Calculated properties

At the r²SCAN+rVV10 level, Pb2HfTiO6 (P4/mmm) shows a computed band gap Eg of 1.98 eV.
According to GW (G₀W₀@LDA), B3 AgCl has a computed band gap Eg of 2.69 eV. Measurements on AgCl (phase not stated) find a band gap of 3.2 eV (50 K).
At the PW91 level, NiAgAl2 (R3m) ((0001) in-plane biaxial strain of +3%, no out-of-plane cell relaxation) shows an average DOS within approximately ±0.2 eV of the Fermi level of 0.543 states/eV per atom, a mean carrier speed at the Fermi energy of 5.152 10⁵ m/s and a ⟨σ∥⟩ (tension positive) of 5.918 GPa.
According to DFT (PBE), LuCr6Si6 (P6/mmm) has an atomic volume of 13.2 Å3/atom.
At the DFT (PBEsol) level, Sn3Se2Te (P-3m1) (remark: doubtful) shows a polycrystalline shear modulus in the Voigt-Reuss-Hill approximation of 31.91 GPa, an isotropic Young's modulus in the Voigt–Reuss–Hill (VRH) scheme of 79.83 GPa, a C11 of 94.90 GPa, a C12 of 26.19 GPa, a C13 of 40.60 GPa and a C33 of 75.86 GPa.
According to DFT (PBEsol), Pd2TeSe3 (P21) ((010) in-plane biaxial strain of -2.25%, no out-of-plane cell relaxation) has a computed band gap Eg of 0.00 eV.
According to r²SCAN0, Hf3SnO8 (P-4m2) has a computed band gap Eg of 5.27 eV.
At the PET-OMAD-S (machine-learned potential) level, HgBa2Ca2Cu3O8 (P4/mmm) ((001) plane strained biaxially by -0.5%) shows an atomic volume of 14.5 Å3/atom.
At the DFT (PBEsol) level, NbVO5 (Cm) shows a shortest O–neighbor distance in the first coordination shell of 1.602 Å and a d_max from O to its first coordination shell of 2.161 Å.
According to HSE03, Ge2V2Te5 (P-3m1) has a computed band gap Eg of 0.00 eV.
According to DFT (PBE), Pb2ZrTiO6 (I4mm) has a density ρ of 7.402 g cm⁻³ and a ⟨dNN⟩ of 2.033 Å.
At the DFT (PBE) level, Cd2SSe (R-3m) ((0001) plane strained biaxially by +0.8%) shows an εzz (z normal to the (0001) plane) of -0.701 %.
At the MACE-MPA-0 (machine-learned potential) level, Fe2Pt (R32) shows an atomic volume of 13.6 Å3/atom.
According to DFT (PBE), SnSiGe2 (P3m1) has a cell parameter a of 4.153 Å, a c lattice constant of 6.888 Å, a density ρ of 4.714 g cm⁻³, a ⟨dNN⟩ of 2.495 Å, a shortest Sn–neighbor distance in the first coordination shell of 2.607 Å and a d_max from Sn to its first coordination shell of 2.690 Å.
At the SevenNet-0 (machine-learned potential) level, Sr3LaTa3O12 (R3m) shows a formation energy per atom of -3.11 eV atom⁻¹.
According to DFT (PBE), InGaAlN3 (P3m1) has a density ρ of 5.502 g cm⁻³, a ⟨dNN⟩ of 1.958 Å, a cell parameter a of 3.293 Å, a c lattice constant of 8.146 Å and an average distance from the N site to its 4 nearest neighbors of 2.027 Å.